DFT results

DD-PBE0 on HSE06 geometries run on monoclinic zirconium dioxide [P21/c], (Ga_Zr–Nb_Zr) defect complex, charge +1, spin 1/2, about C1 symmetry, nucleus: Ga with 6 O at 1.91 to 2.15 Å, part of the defect, 2.15 Å from the atom with the most spin (remark: a lower, rearranged state exists) finished: ⁶⁹Ga quadrupolar coupling constant CQ = 21.9 MHz, integrated spin magnetization in the atom's Voronoi volume = -0.007 electrons
PBEsol ΔSCF on r²SCAN+rVV10 geometries run on (101) face of alpha-cristobalite SiO2 with 2.4 O-bound trimethylsilyl groups and 2.4 OH groups per square nanometre, C atom (in a molecule with no bond to the surface; bonded to 2 H, C and Si) of intact adsorbed (3-aminopropyl)triethoxysilane, coverage 0.61 per nm² (remark: its lab check passed, but had no case like this; one of several forms of this termination) finished: C 1s binding energy (referenced to the vacuum level of the adsorbate-free surface, calibrated to one measured line) = 289.07 eV
PBEsol on HSE06+D3(BJ) geometries run on amorphous HfO2 on monolayer MoS2, S vacancy (charge -1; spin moment 1 μB; 1.5 Å into the monolayer MoS2 from the interface; nearest its centre are Mo at 2.4 Å, Mo at 2.4 Å and Mo at 2.4 Å) in a stack (remark: atoms' shifts narrowly missed their lab check; one small model of the interface) finished: defect-induced initial-state O 1s core-level shift for one atom 3.4 Å from the defect center = -0.05 eV, defect-induced initial-state Mo 3d core-level shift for one atom 3.9 Å from the defect center = -0.31 eV, defect-induced initial-state O 1s core-level shift for one atom 3.9 Å from the defect center = -0.06 eV, defect-induced ΔEB(Mo 3d) (initial state, averaged over 2 atoms 4.0 Å from the defect center) = -0.29 eV, defect-induced initial-state Hf 4f core-level shift for one atom 4.0 Å from the defect center = -0.02 eV, defect-induced initial-state O 1s core-level shift for one atom 4.3 Å from the defect center = -0.03 eV
r²SCAN ΔSCF on r²SCAN+rVV10 geometries run on am-HfO2 with a surface F concentration of 6.7 at./nm², O atom (bonded to H and C; donating an H bond to F) of intact adsorbed acetic acid, coverage 0.84 per nm² (remark: not checked against measurements; one small patch, and a learned potential made the glass; the surface is metastable, as it has a lower form; at best metastable, as a reacted form is lower; a bond of the surface opens) finished: ΔEB(O 1s) referenced to gas-phase AcOH (O bonded to H and C) = -0.01 eV, initial-state O 1s core-level shift vs. O bonded to H and C in gas-phase AcOH = 1.35 eV, final-state screening contribution to the O 1s XPS shift with respect to O bonded to H and C in gas-phase AcOH = -1.36 eV
PBEsol on r²SCAN geometries run on AlCTa2 [P63/mmc], titanium diffusion by exchange with a vacancy, starting from Ti on Al's site and a vacancy of Al, whose lowest pair has Ti moved to Ta's site (remark: not checked against measurements; activation energies built on it missed their lab check) finished: Em in the (001) plane = 1.29 eV, peak energy of the highest impurity–vacancy exchange step, measured from the most strongly bound impurity–vacancy pair = 1.29 eV
all-electron r²SCAN ΔSCF on r²SCAN+rVV10 geometries run on gaseous 1,3-butadiene, C atom (bonded to 2 H and C; one of 2 alike), isolated molecule finished: shift in C 1s core ionisation energy relative to carbon attached to 4 H in CH4 gas = -0.76 eV
LAK on r²SCAN geometries run on In-Ga-Zn oxide (amorphous, 1:4:1 metal atomic ratio), O atom (bonded to 3 Ga; 3.02 Å from the defect) at an O vacancy (charge +2; the missing O was bonded to 2 Ga and 1 Zn; nearest metals Zn at 2.0 Å, Ga at 2.3 Å, Ga at 2.6 Å, In at 3.0 Å and Ga at 3.7 Å) (remark: such values missed their lab check; a learned potential made the glass; includes a lasting rearrangement of the glass) finished: NQCC C_Q for ¹⁷O = 3.74 MHz
HSE06 on r²SCAN geometries run on In-Ga-Zn oxide (amorphous, 2:3:1 metal atomic ratio), O atom (neighbours In at 2.06 Å (which has 4 O), In at 2.18 Å (5 O), In at 2.20 Å (6 O); 3.26 Å from the defect) at an O vacancy holding one H (charge 0; as H on metal; the missing O was bonded to 2 In and 2 Ga; nearest metals Ga at 2.0 Å, Ga at 2.0 Å, In at 2.5 Å, In at 2.5 Å and In at 3.5 Å) (remark: not checked against measurements; a learned potential made the glass; this form is never the stable one in HSE06) finished: A_iso(¹⁷O) = -47.1 MHz, oxygen-17 principal hyperfine parameter A of smallest magnitude = -37.6 MHz, oxygen-17 principal hyperfine parameter A of intermediate magnitude = -37.7 MHz, principal value of A(¹⁷O) with the largest magnitude = -66.1 MHz
PBEsol on r²SCAN+rVV10 geometries run on MFM capacitor at V = 0 (film: Pca21 Hf0.5Zr0.5O2 (001), both electrodes: TiN (111) with Ti termination), 8 cation planes thick, ordered alloy, rock-salt TiN strained to fit the film, abrupt single-domain model, polarization counted from cubic fluorite, with 1/2 O removed for each outermost cation at its top interface, at the bottom electrode (remark: the same calculation in r2SCAN+rVV10 missed its lab check; includes any change in the interface's bonding) finished: change in electron Schottky barrier height on polarization reversal (P away from minus toward the electrode) = 0.50 eV
rev-vdW-DF2 run on CH3OH adsorbed on Ru(0001) precovered with 1.9 (MeCp) per nm², 1.59 nm² cell finished: shortest O-Ru distance (adsorbate O, surface Ru) = 2.37 Å, intra-adsorbate C–H bond length = 1.10 Å, intra-adsorbate C–O bond length = 1.44 Å, intra-adsorbate O–H bond length = 0.99 Å
PBE0-D3(BJ) on r²SCAN+rVV10 geometries run on amorphous InGaZnO4, reaction Zn-O + HCl → Zn-Cl + H-O of one molecule with one Zn-O bond, at one 2.05 Å bond picked for a low transition state, with the attacked Zn bonded to 4 O, and the leaving O to 2 Ga and 2 Zn at angles of 99°, 113° and 126° to the bond (remark: a learned potential made the glass; the molecule falls apart with no barrier) finished: calculated Γ-point band gap of the product supercell = 3.29 eV
DD-r²SCAN + one-dimensional multiphonon theory with HSE06 coupling run on Ge (germanium), (C_Ge–S_Ge) defect complex, net spin 1 μB at charge +1 and 0 μB at charge 0 (remark: from an extrapolated curve; such values missed their lab check badly, and real capture can be far faster) finished: direct multiphonon-emission cross section for valence-band hole capture at 300 K, q = 0 = 5.4e-15 cm²